Calculated properties

Task: estimate the r²SCAN result for Sr2CuAgP2 (P-6m2).
Answer: me* (∥ ab) 0.55 m0 and me* along c 3.3 m0

Task: estimate the r²SCAN result for K4MnNp3O12 (Im-3m).
Answer: energy above the ground-state hull 23 meV per atom, cohesive energy Ec 5.44 eV/atom, mass density 6.22 g/cc and E_form (SOC) -2.785 eV/atom

Q: What does r²SCAN give for Ta₃CoAl₂N (Fd-3m, cubic) (remark: metallic, and in good metals electrons carry most of the heat)?
A: The ratio of bulk modulus to shear modulus is 1.46, the longitudinal sound velocity vL is 6.08 km s⁻¹, the transverse sound velocity is 3.64 km s⁻¹, the average acoustic velocity is 4.03 km s⁻¹, the ΘD is 504 K and the κ_min is 1.3 W m-1 K-1.

Task: estimate the r²SCAN result for Ti₃Ta₂Ge₃ (P6₃/mcm, hexagonal).
Answer: ε2^inter(0.5 eV) 55, ε2^inter(0.75 eV) 33, ε2^inter(1 eV) 35, ε2^inter(1.25 eV) 40, ε2^inter(1.5 eV) 30 and ε2^inter(2 eV) 19

Q: What does r2SCAN+rVV10 give for Na₃Ca₂NbSe₆ (C2/m, monoclinic)?
A: The mean Bader atomic volume of sodium is 9.5 Å³, the mean Bader atomic volume of calcium is 13.4 Å³, the mean Bader atomic volume of niobium is 13.5 Å³ and the mean Bader atomic volume of selenium is 36.9 Å³.

Q: What does r²SCAN give for Ta₂Mo (I4/mmm, tetragonal)?
A: The L* value is 78, the CIELAB a* (+ red, − green) is 1, the b* (CIELAB color) is 1 and the colour coordinate C* (CIELAB) is 2.

Q: What does r²SCAN give for CrB2 (R-3m)?
A: The single-crystal elastic constant C11 is 607 GPa, the single-crystal elastic constant C12 is 117 GPa, the single-crystal elastic constant C13 is 95.0 GPa, the single-crystal elastic constant C33 is 672 GPa, the single-crystal elastic constant C44 is 243 GPa and the single-crystal elastic constant C14 is 6.8 GPa.

Q: What does r²SCAN give for Sc4Ga5Al (P4/m)?
A: The number of electrons in occupied 3d states per Sc atom is 1.8, the band center ε_3d − EF of occupied Sc states is -1.63 eV, the number of electrons in occupied 4s states per Ga atom is 1.1, the band center ε_4s − EF of occupied Ga states is -6.83 eV, the number of electrons in occupied 4p states per Ga atom is 2.5 and the band center ε_4p − EF of occupied Ga states is -2.86 eV.

Q: What does r2SCAN+rVV10 give for C₅H₅AgN₂O₂ (P2₁/c, monoclinic)?
A: The first-neighbor distance r(C–H) is 1.08 Å, the first-neighbor distance r(C–O) is 1.26 Å, the first-neighbor distance r(C–N) is 1.32 Å and the first-neighbor distance r(Ag–N) is 2.14 Å.

Q: What does r²SCAN give for Sc₆NiSe₂ (P-62m, hexagonal)?
A: The magnetization is 0.089 T and the P(EF) is -18 %.

Q: What does r²SCAN give for MoNi3Pt (P-1)?
A: The formation enthalpy is -0.05 eV/atom.

Task: estimate the r2SCAN+rVV10 result for Ag₃NbBr₂Cl₆ (C2/m, monoclinic).
Answer: number of electrons in occupied 4d states per Ag atom 9.9, DOS-weighted average of E − E_VBM over occupied Ag 4d states -2.36 eV, number of electrons in occupied 4d states per Nb atom 3.5, number of electrons in occupied 4p states per Br atom 5.5, DOS-weighted average of E − E_VBM over occupied Br 4p states -2.21 eV and number of electrons in occupied 3p states per Cl atom 5.3

Q: What does HSE06 give for Cs₂TeI₄Cl₂ (I4/mmm, tetragonal)?
A: The calculated band gap Eg is 1.92 eV.

Task: estimate the r²SCAN result for LaPd (Cmcm, orthorhombic).
Answer: L* value 75, CIELAB a* (+ red, − green) -2, b* (CIELAB color) 9 and colour coordinate C* (CIELAB) 9

Task: estimate the HSE06 result for ZnInGaSe₄ (I-4, tetragonal).
Answer: calculated band gap Eg 2.18 eV

Q: What does HSE06 give for Fr2TlFeF6 (Fm-3m)?
A: The calculated band gap Eg is 4.10 eV.